{"formula": "AlAs8In7", "sg": "F-43m", "xc": "HSE06 hybrid DFT", "computed band gap with spin-orbit coupling [eV]": 0.50, "density [g/cm³]": 5.36, "energy above competing phases [meV/atom]": 9}
{"formula": "GaHo2Rh3", "sg": "P-3m1", "xc": "r2SCAN meta-GGA", "mean energy of a set of vacancies [eV]": 0.55}
{"formula": "Bi3Pd", "sg": "Im-3", "case": "(110) facet", "xc": "r2SCAN meta-GGA", "surface energy [J/m2]": 0.52}
{"formula": "tetragonal Fe8O23Sr8", "xc": "r2SCAN meta-GGA", "shear modulus [GPa]": 88, "Young's modulus [GPa]": 224}